First-principles data

Q: What does DD-RSH-CAM give for a chlorine interstitial (Clᵢ) in corundum-type Ga₂O₃ (remark: the guest may have taken a host atom's site)?
A: The dNN(Cl–Ga) at q = -1 is 2.21 angstrom.

Q: What does r²SCAN+rVV10 give for interstitial Cl in zinc-blende GaSb (F-43m)?
A: The dNN(Cl–Ga) at q = +1 is 2.29 angstrom.

Task: estimate the DD-RSH-CAM result for a substitutional chlorine impurity at the arsenic site (Cl_As) in zinc-blende GaAs (F4̄3m).
Answer: dNN(Cl–Ga) at q = +2 2.55 angstrom, Cl dopant offset from the lattice site at q = +2 0.15 angstrom, dNN(Cl–Ga) at q = 0 2.42 angstrom and Cl dopant offset from the lattice site at q = 0 0.88 angstrom